First-principles data

Compound  Symmetry  Method  Plasma frequency [eV]  Rms Fermi velocity [×10⁵ m/s]  Resistivity times mean free path [×10⁻¹⁶ Ω m²]  Lowest plasma frequency [eV]  Highest plasma frequency [eV]  Resistivity times mean free path along best axis [×10⁻¹⁶ Ω m²]
palladium vanadium sulfide PdV3S6  P-1  DFT-r2SCAN  1.16  1.70  69.0  0.84  1.38  54.1